Task: estimate the r2SCAN+rVV10 result for the band of the Si-O stretch of O bonded to Mg and Si (the higher in wavenumber of 2 such; one mode per cell) at the reacting site before the step Mg-O-H* + Hf(NMe2)4 → Mg-O-Hf(NMe2)3* + HNMe2 (earlier: MgCp2 binds at O-H and loses Cp as CpH, then H2O replaces the grafted group's Cp with OH, releasing CpH) on α-cristobalite SiO2(101) slab bearing 4.9 single silanols (≡Si-OH) per square nanometer of surface (A_cell = 1.6 nm²) (remark: not checked against measurements; other bonds also changed, which the equation doesn't show).
Answer: IR intensity per cell with the field normal to the surface 220 km/mol